Crystal & Symmetry & Case & measured & Theory & Remark & Result \\
\hline
BaCuGe$_2$Si & I4mm, no. 107 & - & - & PET-OMat-S (machine-learned potential) & - & formation energy from the elements -0.31 eV atom⁻¹ \\
LaNiO$_2$ & P4/mmm, no. 123 & -3% equibiaxial strain in (100), other strain components zero & - & WC & - & net magnetic moment μ 0.00 μB per atom \\
HfRh$_4$Zr & F$\bar{4}$3m, no. 216 & - & - & PBEsol & without LO-TO splitting & top zone-centre optical mode 321 1/cm \\
Sr2Ca4Te3Se3 & C2/m & - & - & HSE06 & - & calculated band-gap energy 2.57 eV \\
2H-WSe2 & P63/mmc & - & band gap 1.2 eV (layer-type) & evGW@r²SCAN & - & calculated band-gap energy 1.53 eV \\
double perovskite Ba2ScTaO6 & Fm-3m & - & - & HSE06 & - & average volume per atom 13.9 Å³/atom \\
CNb$_2$Se$_2$ & C2/m, no. 12 & - & - & LDA & - & density of states N(E) averaged over approximately E$_F$ ± 0.4 eV 0.251 states/eV per atom \\
vanadium(IV) telluride (VTe$_2$) & P$\bar{6}$m2, no. 187 & - & - & rVV10 & - & formation energy from the elements -0.22 eV atom⁻¹ \\
O$_7$Sb$_4$ & P$\bar{1}$, no. 2 & - & - & LDA & - & formation energy from the elements -1.67 eV atom⁻¹ \\
BiCsF$_6$Na$_2$ & R3, no. 146 & - & - & HSE06 & - & calculated band-gap energy 6.38 eV \\
AsBiCa$_2$Mg & Cmc2$_1$, no. 36 & - & - & r2SCAN & - & density 4.624 g/cm3; ⟨d$_{NN}$⟩ 2.898 angstrom; unit-cell edge length a 4.523 angstrom; cell parameter along the b axis 17.41 angstrom; c lattice constant 7.085 angstrom; mean Bi-site bond distance (CN = 6) 3.121 angstrom \\
Cd$_3$N$_4$W & I$\bar{4}$2m, no. 121 & - & - & r2SCAN & doubtful & hole effective mass (harmonic mean over directions) 0.896 m₀ \\